At the DFT-PBEsol level, ordered Ge0.625Si0.375 (space group Amm2) shows a computed minimum direct band gap of 0.355 eV.